Ba2Nb2O7 (C2/m) by DFT (LDA) (remark: without LO-TO splitting) -> highest zone-center phonon 898 cm-1
Cd5SSe2Te2 (R3m) by DFT-r2SCAN (remark: without LO-TO splitting) -> highest zone-center phonon 213 cm-1
RbBaP (F-43m) by DFT-PBEsol (remark: without LO-TO splitting) -> highest zone-center phonon 168 cm-1
Cd4SSeTe2 (R3m), +1% biaxial strain in the (0001) plane, other dimensions held by DFT-r2SCAN (remark: without LO-TO splitting) -> highest zone-center phonon 262 cm-1
Ga2Al3Sb5 (C2) by PET-OMAD-S (machine-learned potential) (remark: without LO-TO splitting) -> highest zone-center phonon 309 cm-1
Ca2PdAu (Fm-3m), biaxial ε_∥ = -1%, (110) plane by DFT-HSE06 (remark: without LO-TO splitting) -> highest zone-center phonon 215 cm-1
HfPtO4 (I41md) by SevenNet-l3i5+D3(BJ) (machine-learned potential) (remark: without LO-TO splitting) -> highest zone-center phonon 768 cm-1
TiO (P-62m) by HSE12 (remark: without LO-TO splitting) -> highest zone-center phonon 614 cm-1
BaCuAgSnGe (Imm2) by DFT-r2SCAN (remark: without LO-TO splitting) -> highest zone-center phonon 183 cm-1
KAlO3 (P4mm) by DFT-HSE06 (remark: without LO-TO splitting) -> highest zone-center phonon 718 cm-1
Nb4N5 (I4/m) by DFT-PBEsol (remark: without LO-TO splitting) -> highest zone-center phonon 669 cm-1
KAgTl2O2 (Cm), fixed KNaTl2O2 cell by DFT-PBEsol (remark: without LO-TO splitting) -> highest zone-center phonon 342 cm-1
ZrMoSe4 (P-6m2), on the lattice of TiMoSe4 by DFT (LDA) (remark: without LO-TO splitting) -> highest zone-center phonon 337 cm-1
HfSnSe2Te2 (P-3m1), -3.6% uniaxial strain along [0001] by r²SCAN+D3(BJ) (remark: without LO-TO splitting) -> highest zone-center phonon 243 cm-1
TiTa4Mo (C2/m), under uniaxial strain of +0.75% in the [100] direction by EAM (force field) (remark: without LO-TO splitting) -> highest zone-center phonon 239 cm-1
In3Al2N2P3 (R3m), under uniaxial strain of -1.2% in the [1-100] direction by PET-OMAD-S (machine-learned potential) (remark: without LO-TO splitting) -> highest zone-center phonon 690 cm-1